Computed values

[TASK] V_S + N near the interface of amorphous HfO2 on single-layer WS2, 1.5 Å into the monolayer WS2 from interface 1 (remark: one site in one model; the same calculation in HSE06 missed its lab check): trap energy above the valence band of 1L WS2, +1/0 transition = 0.10 eV, trap energy above the valence band of 1L WS2, 0/-1 transition = 0.60 eV